1. isolated N⁰–Bi⁰ atom pair, zero of energy at infinitely separated atoms, lowest electronic state obtained: scalar-relativistic ωB97M-V (remark: not checked against measurements; lacks spin-orbit coupling, which matters here) interatomic potential energy U(r) at r = 1.4 Å 7.780 eV, interatomic potential energy U(r) at r = 1.5 Å 2.773 eV, interatomic potential energy U(r) at r = 1.6 Å -0.158 eV, interatomic potential energy U(r) at r = 1.8 Å -2.385 eV, interatomic potential energy U(r) at r = 2 Å -2.402 eV
2. zinc-blende InP (space group F-43m, No. 216), Ir on the In site, each chemical potential set to the energy per atom of the pure element: HSE (remark: a hybrid suits this metal reservoir poorly; not checked against measurements) E_form (E_F at midgap) 1.93 eV, defect charge state q (E_F at midgap) 1 e, formation energy at the VBM for charge state +2 0.96 eV, formation energy at the VBM for charge state +1 1.22 eV, formation energy at the VBM for charge state 0 1.94 eV, formation energy at the VBM for charge state -1 3.02 eV